DFT results

formula  case  method  remark  result
otherwise clean Si(111)-(2×2) with adatoms  reaction Cl* + H* → HCl(g) (recombinative desorption) at an adatom and the nearest rest atom (Ge-Cl and Ge-H), 1.54 nm² slab cell  r²SCAN+rVV10  this method missed its lab check on barriers  E_act 1.73 eV; barrier for the back reaction of the adsorbed products 0.07 eV
hydrogen-terminated silicon (111) with one Si-H bond per top-layer atom  etch step (*Si)SiBr3 + H2O(g) → *SiH + SiBr3(OH)(g) (H2O breaking the last Si-Si back bond), periodic slab with a lateral area of 1.15 nm²  rev-vdW-DF2//r²SCAN+rVV10  r2SCAN+rVV10 missed its lab check on barriers  activation energy Ea with respect to the adsorbed reactant state 1.79 eV; ETS (relative to separated reactants) 1.60 eV; transition-state energy relative to the adsorbed products 2.31 eV; overall energy barrier (largest increase from any state to a subsequent one, including desorption) 1.79 eV
amorphous SiO2 with 4.1 OH per nm²  etch step (*O)SiF3 + HF(g) + H2O(g) → *OH + H2O(g) + SiF4(g) (HF breaking the last Si-O back bond, with H2O as the proton's relay; once the site has reacted with 2 HF), at a site where one Si atom starts bonded to F at 1.56, F at 1.57, F at 1.57, O at 1.60 Å, 1.45 nm² cell  HSE06-D3(BJ)//r²SCAN+rVV10  r2SCAN+rVV10 missed its lab check on barriers; a higher saddle may lie on the way; a lower path may exist; one patch of a glass that a learned potential made; one site of one small amorphous model; the saddle covers only a later part of the step; the saddle covers only part of the step; the surface is metastable, as it has a lower form  energy barrier from the adsorbed state 0.78 eV; ETS relative to the separated reactants -0.32 eV; ETS − E_products(ads) 0.44 eV; overall barrier including desorption (largest rise from any state to a later one) 0.93 eV
a-Si3N4 substrate with 4.3 NH2 and 4.3 NH per nm² after the Mo(cht)(CO)3 precursor has reacted to give surface-bound Mo(cht)(CO)2 and free CO  reaction Mo(cht)(CO)2* + H2 → MoH(cht)(CO)2* + H* (with that H on an atom that held the fragment), lateral cell area: 1.16 nm²  optB88-vdW//r²SCAN+rVV10  not checked against measurements; a lower path may exist; its edge-sharing tetrahedra may be unusually reactive; one patch of a glass that a learned potential made; the adsorbed and transition states count from slightly different forms of the surface; the reference surface relaxed to a lower form; the slab has a lower form  reaction barrier from the adsorbed state 1.08 eV